First-principles data

1. SrRh2SiAs (space group I4mm), neutral silicon monovacancy (V_Si), 25-atom cell, μi = μi(pure element): PBEsol formation energy 2.56 eV
2. Ge7Si4C (space group Cm), neutral germanium monovacancy (V_Ge) (site 4 of 7), 36-atom cell, μi = μi(pure element): r2SCAN formation energy 3.28 eV
3. Zr2NiAl8 (space group P4/mmm), neutral Al vacancy (site 2 of 3), 33-atom cell, from the pure elements: TM (remark: doubtful: it includes the strain energy of another functional's geometry) formation energy 1.53 eV
4. AgInSn (space group P2/m), neutral Sn vacancy, 24-atom cell, from the pure elements: r2SCAN formation energy 0.42 eV
5. Ga8Te4SeS3 (space group Pm), neutral Ga vacancy (site 7 of 8), 32-atom cell, from the pure elements: HSE06+D3(BJ) (remark: doubtful: it includes the strain energy of another functional's geometry) formation energy 2.43 eV
6. HfCr3Ge2 (space group P63/mmc), neutral chromium monovacancy (V_Cr) (7-fold site), 36-atom cell, μi = μi(pure element): PBEsol (remark: doubtful) formation energy 0.14 eV
7. NiAgAl3 (space group R3m), neutral Ni vacancy, 35-atom cell, from the pure elements: r2SCAN+rVV10 formation energy 0.92 eV
8. ScIn6GaN8 (space group C2/m), neutral nitrogen monovacancy (V_N) (site 4 of 4), 32-atom cell, μi = μi(pure element): PBEsol (remark: doubtful) formation energy 1.35 eV
9. BaSrAl4O8 (space group P-31m), neutral strontium self-interstitial (Sr_i), 42-atom cell, μi = μi(pure element): rev-vdW-DF2 (remark: doubtful: it includes the strain energy of another functional's geometry) formation energy 4.87 eV
10. TaNb14Mo (space group P4/mmm), neutral niobium monovacancy (V_Nb) (site 3 of 5), 32-atom cell, μi = μi(pure element): r2SCAN formation energy 2.84 eV
11. In3AlN2P2 (space group Amm2), neutral phosphorus monovacancy (V_P), 32-atom cell, μi = μi(pure element): r2SCAN formation energy 1.23 eV
12. Hf4IrZn3 (space group Pmmm), neutral zinc-on-hafnium antisite defect (Zn_Hf) (next to 8 Zn), 32-atom cell, μi = μi(pure element): PBEsol formation energy 0.51 eV
13. CaPdPtGe2 (space group I-4m2), neutral platinum monovacancy (V_Pt), 25-atom cell, μi = μi(pure element): SevenNet-l3i5 (machine-learned potential) formation energy 1.30 eV
14. Zr4FeCo (space group I422), neutral cobalt-on-iron antisite defect (Co_Fe), 24-atom cell, μi = μi(pure element): HSE06 (remark: doubtful: it includes the strain energy of another functional's geometry) formation energy -0.95 eV
15. FeCoAl12 (space group Amm2), neutral aluminum monovacancy (V_Al) (next to 9 Al and 2 Co), 28-atom cell, μi = μi(pure element): LAK (remark: doubtful: it includes the strain energy of another functional's geometry) formation energy 0.80 eV
16. Ga6P3As2Sb (space group Pmm2), neutral Ga vacancy (site 1 of 6), 24-atom cell, from the pure elements: r2SCAN formation energy 3.78 eV
17. SnSi6CGe6 (space group P1), neutral germanium monovacancy (V_Ge) (site 2 of 6), 28-atom cell, μi = μi(pure element): r2SCAN+SOC (remark: doubtful: it includes the strain energy of another functional's geometry) formation energy 2.91 eV
18. InSb2Te4, neutral tellurium-on-indium antisite defect (Te_In) in a sheet, 28-atom cell, μi = μi(pure element): MACE-MPA-0 (machine-learned potential) (remark: doubtful) formation energy 0.98 eV
19. Zr3RuZn2 (space group P-3m1), neutral B interstitial, 36-atom cell, from the pure elements: r2SCAN (remark: doubtful) formation energy -0.01 eV
20. YRhGa (space group Pnma), neutral rhodium monovacancy (V_Rh), 24-atom cell, μi = μi(pure element): r2SCAN formation energy 2.01 eV
21. Mg2MoPd9 (space group P4/mmm), neutral molybdenum monovacancy (V_Mo), 48-atom cell, μi = μi(pure element): MACE-MPA-0 (machine-learned potential) formation energy 1.03 eV
22. Y3Sc4N7 (space group R-3m), neutral scandium-on-yttrium antisite defect (Sc_Y) (site 2 of 2), 42-atom cell, μi = μi(pure element): LDA (remark: doubtful: it includes the strain energy of another functional's geometry) formation energy -0.15 eV
23. Mo3ReS4Se4 (space group Pmm2), neutral selenium-on-molybdenum antisite defect (Se_Mo) (site 3 of 3), 24-atom cell, μi = μi(pure element): MACE-MPA-0 (machine-learned potential) (remark: doubtful: it includes the strain energy of another functional's geometry) formation energy 5.13 eV
24. V2W2CN3 (space group Fmm2), neutral tungsten monovacancy (v_W), 24-atom cell, μi = μi(pure element): HSE06 (remark: doubtful: it includes the strain energy of another functional's geometry) formation energy 2.52 eV
25. AgAlSe2 (silver aluminum diselenide) (space group P-4m2), neutral silver-on-selenium antisite defect (Ag_Se), 32-atom cell, μi = μi(pure element): r2SCAN formation energy 3.65 eV
26. HfFePdAl (space group I-4m2), neutral aluminum-on-palladium antisite defect (Al_Pd), 32-atom cell, μi = μi(pure element): PBEsol formation energy 1.07 eV
27. SrLa2ZrO6 (space group R3), neutral strontium-on-lanthanum antisite defect (Sr_La) (site 1 of 2), 70-atom cell, μi = μi(pure element): mBEEF (remark: doubtful: it includes the strain energy of another functional's geometry) formation energy 4.15 eV
28. Sc3Pd2Ni (space group P4/mmm), neutral Ni vacancy, 24-atom cell, from the pure elements: r2SCAN formation energy 1.42 eV
29. Hf6NS (space group P-31c), neutral sulfur monovacancy (V_S), 32-atom cell, μi = μi(pure element): r2SCAN formation energy 3.36 eV
30. TiMo2Al2 (space group P4/mbm), neutral boron interstitial defect (B_i), 30-atom cell, μi = μi(pure element): PET-OMat-S (machine-learned potential) formation energy -0.03 eV
31. Sr8Pd5Au (space group I-4), neutral Au interstitial, 28-atom cell, from the pure elements: r2SCAN (remark: doubtful: the cell, or its vacuum, may be too small for this result) formation energy -0.60 eV
32. Mg3Y3CuSi2 (space group P-62m), neutral copper-on-yttrium antisite defect (Cu_Y), 27-atom cell, μi = μi(pure element): PBEsol formation energy 2.84 eV